{"formula": "P4/mmm SrNb4O6(001)/P6_3/mmc CaIn2P2(10-10) interface", "xc": "r²SCAN+rVV10 with HSE06 band edges", "remark": "this method failed a lab check: a barrier's change between two metals on one substrate", "n-type SBH [eV]": 1.10, "p-type SBH [eV]": 0.0440}
{"formula": "P6_3/mmc BaAgSb(0001) grown on F-43m CdTe(111)B, fit 3", "xc": "r²SCAN+rVV10 with HSE06 band edges", "valence-band offset (film minus the substrate) [eV]": 1.32, "conduction-band offset (film minus the substrate) [eV]": 0.387}